Calculated properties

formula, system, theory, remark, result
InCl3 adsorbate on a clean amorphous InGaZnO4 substrate, "intact molecule, surface coverage 0.86 nm^-2", r²SCAN+rVV10, "one small patch, and a learned potential made the glass", deformation energy of the surface 0.83 eV; deformation energy of the adsorbate 1.51 eV; interaction energy of the deformed adsorbate and surface -5.89 eV; nonlocal dispersion term of the adsorption energy -0.48 eV; zero-point energy change on adsorption 0.03 eV; highest harmonic wavenumber of the adsorbate 357 cm-1
amorphous In-Ga-Zn oxide (In:Ga:Zn = 2:1:2), "O atom (bonded to 2 In and 2 Zn; 3.27 Å from the defect) at interstitial H (charge -1; as a hydroxyl; nearest metals Zn at 2.4 Å, In at 2.5 Å, Zn at 2.7 Å, Zn at 2.7 Å and In at 2.9 Å)", LAK on r²SCAN geometries, "such values missed their lab check; a learned potential made the glass; metals trap two of the electrons, and in HSE06 such forms are almost never as stable as charge +1; includes a lasting rearrangement of the glass", quadrupole coupling C_Q of ¹⁷O 1.37 MHz